DFT (r2SCAN) run on AgTaWMo (Pmmm, orthorhombic) finished: resistivity at 300 K = 30 μΩ cm
DFT (r2SCAN) run on Ca2Cl3F (Pmn2_1, orthorhombic) finished: electron effective mass = 0.94 m_e
SCAN run on Cu2SnTe3 (Imm2, orthorhombic) finished: computed band gap = 0.0 eV
hybrid DFT (HSE06) run on CrNiF6 (R-3, rhombohedral) finished: magnetic moment = 0.0 μB/atom
DFT (PBEsol) run on TiRuPdGa (I-4m2, tetragonal), on the lattice of ZrRuPdGa finished: resistivity times mean free path, ρλ (along c) = 5.898 10⁻¹⁶ Ω m²
hybrid DFT (HSE06) run on ScCdGa (P-6m2, hexagonal) finished: formation energy = -0.4 eV/atom
DFT (PBEsol) run on LaCuSi3 (I4mm, tetragonal) finished: lowest optical phonon at the zone centre (negative if imaginary) = 116.7 cm⁻¹
MACE-MPA-0 (machine-learned potential) run on Hg2Mg3ZnS6 (Cm, monoclinic) finished: volume = 24 Å³/atom
DFT (LDA) run on MgAu2SnTe4 (I-4, tetragonal) finished: volume = 32 Å³/atom
DFT (r2SCAN) run on ordered MgAl1.5In1.5 (C222, orthorhombic) finished: density of states within about 0.4 eV of the Fermi level = 0.371 states/eV per atom, highest zone-centre vibration of the computed cell = 243.8 cm⁻¹, energy of mixing from MgIn3 and MgAl3 in the I4/mmm structure = 77.76 meV/atom
DD-r2SCANH run on InAl4P3As2 (R3m, rhombohedral), at 1.5 GPa finished: computed smallest direct gap = 2.974 eV
hybrid DFT (HSE06) run on Cs4Na2Li2TeSe3 (Fmm2, orthorhombic), at 6 GPa finished: volume = 27 Å³/atom
DFT (LDA) run on antiperovskite La3AlC finished: density of states within about 0.2 eV of the Fermi level = 0.825 states/eV per atom
DFT (r2SCAN) run on TlSe-type In0.5Ga0.5Te, +2% biaxial strain in the (110) plane finished: volume = 32 Å³/atom
DFT (r2SCAN) run on ScSbSe (P4/nmm, tetragonal), +4.5% uniaxial strain along [001] finished: lowest optical phonon at the zone centre (negative if imaginary) = 47.11 cm⁻¹
DFT (PBEsol) run on AuCuIn2Se4 (I-4, tetragonal) finished: lowest optical phonon at the zone centre (negative if imaginary) = 17.60 cm⁻¹
PET-OMAD-S (machine-learned potential) run on hcp metallic lithium (P6_3/mmc, hexagonal) finished: bulk modulus = 13 GPa [experimental value: Li (Im-3m): bulk modulus 11.5 GPa (compressibility)]
DD-RSH-CAM+SOC run on t-zirconium oxide finished: computed band gap = 6.8 eV [experimental value: band gap 5.8 eV (tetragonal)]
r2SCAN+rVV10 run on Na2TaSBr5 (I4mm) (remark: doubtful) finished: electron effective mass = 0.98 m_e
SevenNet-0 (machine-learned potential) run on LuWN3 (R3c, rhombohedral) finished: lowest optical phonon at the zone centre (negative if imaginary) = 81.88 cm⁻¹
DFT (r2SCAN) run on AgInSe2 (silver indium diselenide) (Pmn2_1, orthorhombic) finished: formation energy = -0.5 eV/atom [experimental value: AgInSe2 (I-42d): formation enthalpy -241.8 kJ/mol]
hybrid DFT (HSE06) run on La2FeAlO6 (I4/m, tetragonal), +1.5% biaxial strain in the (001) plane (remark: not the ground state; doubtful: two programs disagree under PBEsol) finished: computed band gap = 3.5 eV
r2SCAN+D3(BJ)-ATM+SOC run on HfTaGa (Ima2, orthorhombic) finished: density of states within about 0.2 eV of the Fermi level = 0.352 states/eV per atom
hybrid DFT (HSE06) run on Ti2CGe (R3m, rhombohedral) (remark: doubtful: it includes the strain energy of another functional's geometry) finished: formation energy = -0.9 eV/atom